SrBi3Fe3TiO12 (R3) / r²SCAN+U / largest atomic moment 3.95 μB / magnetisation 0.00 T / lead of parallel spins over the best other order -147 meV per magnetic atom
cubic antiperovskite Ca<sub>3</sub>SnO, boron dopant on an oxygen site / the study of a defect (r²SCAN, against HSE06's band edges) / defect's formation energy in mid-gap, under the growth that favours it 2.85 eV
silver zinc indium sulfide AgZn<sub>2</sub>InS<sub>4</sub> (I-42m) / DFT-LDA / binding energy of a hydrogen-like donor 18.0 meV / orbital radius of a hydrogen-like donor 39.8 Å / static permittivity that screens a point charge 10.0
Cr<sub>2</sub>AlC MAX phase (P6<sub>3</sub>/mmc) / r2SCAN meta-GGA / volume 11 Å³ per atom
La<sub>3</sub>Cu<sub>2</sub> intermetallic (I4/mmm), (110) surface plane / r2SCAN meta-GGA / work function 2.9 eV
Hf<sub>3</sub>Pd<sub>3</sub>Al<sub>2</sub> intermetallic (C2/m), (001) surface plane, slab: large / r2SCAN meta-GGA / adsorption energy of H by r2SCAN -0.53 eV / adsorption energy of N by r2SCAN -2.20 eV / adsorption energy of H less that of N by r2SCAN 1.67 eV
Si<sub>2</sub>Se (Cmcm), interstitial aluminum atom / the study of a defect (r²SCAN+rVV10, against HSE06's band edges) / defect's formation energy in mid-gap, under the growth that favours it 3.30 eV / interstitial's formation energy in mid-gap, from its element 1.95 eV
zinc scandium gallium oxide ZnScGaO<sub>4</sub> (Imma), ion: Cu, by: interstitial, directions: 1 / HSE06 (on a learned potential's structures, which DFT didn't relax again where its forces were small, with any size correction from that potential's own relaxations, and in HSE06's lattice) (remark: here with no correction for the supercell's size) / migration barrier for interstitial Cu along the easiest path, by HSE06 0.367 eV
rubidium lead selenide Rb<sub>2</sub>Pb<sub>2</sub>Se<sub>3</sub> (C2/c) / r2SCAN meta-GGA / electronic permittivity by r2SCAN 7.23
Pd<sub>4</sub>Cu<sub>3</sub>Ga<sub>2</sub> intermetallic (P-3m1) / r2SCAN meta-GGA / formation energy -0.4 eV per atom
Ag<sub>6</sub>GeO<sub>4</sub>(SO<sub>4</sub>) (I4<sub>1</sub>/amd), iron dopant on a germanium site / the study of a defect (r²SCAN, against HSE06's band edges) / defect's formation energy in mid-gap, under the growth that favours it 0.97 eV / defect's formation energy in mid-gap on its cheapest site, under the growth that favours it 0.97 eV
barium copper vanadium sulfide Ba<sub>2</sub>Cu<sub>3</sub>VS<sub>6</sub> (C2/c) / HSEsol / magnetic moment 0.0 μB per atom
Ti4GeN3 (P63/mmc), (10-12) surface / r2SCAN meta-GGA / work function 3.3 eV
cesium calcium chloride Cs<sub>4</sub>Ca<sub>3</sub>Cl<sub>10</sub> (I4/mmm) / r²SCAN+rVV10 / formation energy -2.6 eV per atom
hexagonal YGaO<sub>3</sub> (P6<sub>3</sub>cm) / HSEsol / calculated least direct gap 4.83 eV / calculated band gap with spin-orbit coupling 4.80 eV / density 5.73 g/cm³ / energy above competing phases 37 meV/atom
copper gallium telluride Cu<sub>2</sub>GaTe<sub>3</sub> (Imm2), (010) surface plane / r²SCAN+rVV10 / surface energy 0.5 J/m²